First-principles data

CaAuAl(100) surface in No. 129, 6.4 Å slab by GGA-PBEsol => work function Φ 3.4 eV
SrPtIn, thin (001)-oriented layer, slab thickness of about 14 Å, indexed in the ordered cell, Pt atoms nearest the surface replaced with Au by GGA-PBEsol => work function Φ 3.6 eV
RuIrCo3(010) surface in No. 44, 7.1 Å slab by GGA-PBEsol => work function Φ 5.1 eV
TaW3(010) surface in No. 71, 9.0 Å slab by optB86b-vdW => work function Φ 4.9 eV
Nb2CSTe in No. 156, ultrathin sheet, layer count 2 by r²SCAN+D3(BJ) (remark: doubtful) => work function Φ 5.9 eV
Ta2Mo(001) surface in No. 129, 9.8 Å slab by r²SCAN => work function Φ 4.2 eV
Co3Ni2Si5(110) surface in No. 123, 3.9 Å slab by GGA-PBEsol => work function Φ 5.1 eV
Au2InSn, (100) film, about 8 Å thick ({11-20} on the underlying hexagonal axes) by rVV10 => work function Φ 4.6 eV